According to r²SCAN+rVV10, the 119Sn Mössbauer parameters of rhombohedral SnCe3K3Se8 [R-3m] has a tin isomer shift referenced to SnO2 or CaSnO3 of 2.06 mm/s, a ΔEQ(Sn) of 0.13 mm/s, a principal EFG component Vzz at the Sn site of -1.53 ×10²¹ V/m² and an EFG asymmetry (Sn) of 0.00.
According to r2SCAN, the 119Sn Mössbauer parameters of hexagonal Sn3PdCa3Ge2 [P-62m] has a tin isomer shift referenced to SnO2 or CaSnO3 of 2.16 mm/s, a ΔEQ(Sn) of 1.15 mm/s, a principal EFG component Vzz at the Sn site of -13.9 ×10²¹ V/m² and an EFG asymmetry (Sn) of 0.11.
According to r2SCAN, the 119Sn Mössbauer parameters of rhombohedral SnHf2B [R-3m] has a tin isomer shift referenced to SnO2 or CaSnO3 of 2.08 mm/s, a ΔEQ(Sn) of 2.76 mm/s, a principal EFG component Vzz at the Sn site of -33.3 ×10²¹ V/m² and an EFG asymmetry (Sn) of 0.00.
According to r2SCAN, the 119Sn Mössbauer parameters of SnHf2C MAX phase has a tin isomer shift referenced to SnO2 or CaSnO3 of 2.00 mm/s, a ΔEQ(Sn) of 2.36 mm/s, a principal EFG component Vzz at the Sn site of -28.4 ×10²¹ V/m² and an EFG asymmetry (Sn) of 0.00.
At the r2SCAN level, the 119Sn Mössbauer parameters of monoclinic SnZnGe2O6 [C2/c] shows a tin isomer shift referenced to SnO2 or CaSnO3 of 3.06 mm/s, a ΔEQ(Sn) of 1.91 mm/s, a principal EFG component Vzz at the Sn site of -22.3 ×10²¹ V/m² and an EFG asymmetry (Sn) of 0.45.
At the r2SCAN level, the 119Sn Mössbauer parameters of tetragonal SnRu2Sc [P4/mmm] shows a tin isomer shift referenced to SnO2 or CaSnO3 of 1.24 mm/s, a ΔEQ(Sn) of -0.82 mm/s, a principal EFG component Vzz at the Sn site of 9.86 ×10²¹ V/m² and an EFG asymmetry (Sn) of 0.00.
At the r2SCAN level, the 119Sn Mössbauer parameters of tetragonal SnIn4Mg4 [I4/mmm] shows a tin isomer shift referenced to SnO2 or CaSnO3 of 2.45 mm/s, a ΔEQ(Sn) of 0.91 mm/s, a principal EFG component Vzz at the Sn site of -11.0 ×10²¹ V/m² and an EFG asymmetry (Sn) of 0.00.
At the r2SCAN level, the 119Sn Mössbauer spectrum of Sc2FeSnSi [C2/m] shows a tin isomer shift referenced to SnO2 or CaSnO3 of 1.80 mm/s, a ΔEQ(Sn) of -1.24 mm/s, a principal EFG component Vzz at the Sn site of 14.9 ×10²¹ V/m² and an EFG asymmetry (Sn) of 0.17.
According to r2SCAN, the 119Sn Mössbauer parameters of monoclinic SnCu2Pd8 [C2/m] has a tin isomer shift referenced to SnO2 or CaSnO3 of 1.43 mm/s, a ΔEQ(Sn) of -0.36 mm/s, a principal EFG component Vzz at the Sn site of 4.06 ×10²¹ V/m² and an EFG asymmetry (Sn) of 0.72.
According to r²SCAN+rVV10, the 119Sn Mössbauer parameters of orthorhombic SnAg2Te2Se [Cmc21] has a tin isomer shift referenced to SnO2 or CaSnO3 of 1.95 mm/s, a ΔEQ(Sn) of 1.10 mm/s, a principal EFG component Vzz at the Sn site of -12.6 ×10²¹ V/m² and an EFG asymmetry (Sn) of 0.57.
According to r2SCAN, the 119Sn Mössbauer parameters of tetragonal SnGaZn2Ba [I4mm] has a tin isomer shift referenced to SnO2 or CaSnO3 of 1.96 mm/s, a ΔEQ(Sn) of -0.39 mm/s, a principal EFG component Vzz at the Sn site of 4.76 ×10²¹ V/m² and an EFG asymmetry (Sn) of 0.00.
According to r2SCAN, the 119Sn Mössbauer spectrum of Ag2Au9Sn [P4/mmm] has a tin isomer shift referenced to SnO2 or CaSnO3 of 2.24 mm/s, a ΔEQ(Sn) of -0.18 mm/s, a principal EFG component Vzz at the Sn site of 2.17 ×10²¹ V/m² and an EFG asymmetry (Sn) of 0.00.
According to r²SCAN+rVV10, the 119Sn Mössbauer spectrum of KScSn2Br8 [P2/m] has a tin isomer shift referenced to SnO2 or CaSnO3 of 4.17 mm/s, a ΔEQ(Sn) of 0.31 mm/s, a principal EFG component Vzz at the Sn site of -3.63 ×10²¹ V/m² and an EFG asymmetry (Sn) of 0.31.
At the r²SCAN+rVV10 level, the 119Sn Mössbauer parameters of trigonal SnLiAsF6 [P3] shows a tin isomer shift referenced to SnO2 or CaSnO3 of 3.47 mm/s, a ΔEQ(Sn) of 2.04 mm/s, a principal EFG component Vzz at the Sn site of -24.6 ×10²¹ V/m² and an EFG asymmetry (Sn) of 0.00.
According to r2SCAN, the 119Sn Mössbauer spectrum of Rh4Zn3Sn [P4/mmm] has a tin isomer shift referenced to SnO2 or CaSnO3 of 1.26 mm/s, a ΔEQ(Sn) of -0.08 mm/s, a principal EFG component Vzz at the Sn site of 0.94 ×10²¹ V/m² and an EFG asymmetry (Sn) of 0.00.
At the r2SCAN level, the 119Sn Mössbauer spectrum of Sc5Sn2Si2 [Cmce] shows a tin isomer shift referenced to SnO2 or CaSnO3 of 1.96 mm/s, a ΔEQ(Sn) of -1.30 mm/s, a principal EFG component Vzz at the Sn site of 15.4 ×10²¹ V/m² and an EFG asymmetry (Sn) of 0.38.